Benchmark for YbB12 (Fm-3m)

Debye temperature. Calculations give 1063 K with r²SCAN. Measurements give 1187 K.